r2SCAN gives NiTi2S4 [Fd-3m] a mean net atomic charge of Ni from Bader analysis of 0.54 e, a mean net atomic charge of Ti from Bader analysis of 1.78 e and a mean net atomic charge of S from Bader analysis of -1.03 e.
r2SCAN shifted to the HSE06 gap gives EuThSi2O7 [C2] a theoretical optical absorption onset relative to Eg of 0.69 eV, an energy at which direct absorption first reaches 10 per micrometre of 3.24 eV, a direct absorption coefficient at 589 nm of 0.00 per μm and an ideal solar cell efficiency for a 0.5 μm thick absorber with direct absorption only of 6.8 %.